{"formula": "amorphous InGaZnO_x (In/Ga/Zn molar ratio 2/1/3)", "case": "Zn atom (bonded to 4 O; 3.91 Å from the defect) at an O vacancy with one H 3.6 Å away (charge -1; as H on metal; the missing O was bonded to 1 In, 2 Ga and 1 Zn; the metals nearest to the vacant site are Ga at 1.3 Å, In at 1.7 Å, Zn at 2.7 Å, Ga at 3.1 Å and Zn at 3.3 Å)", "xc": "r2SCAN meta-GGA", "remark": "such values missed their lab check; a learned potential made the glass; metals trap two of the electrons, and in HSE06 such forms are almost never as stable as charge +1", "quadrupole coupling C_Q of ⁶⁷Zn [MHz]": 38.2, "field-gradient asymmetry η": 0.73}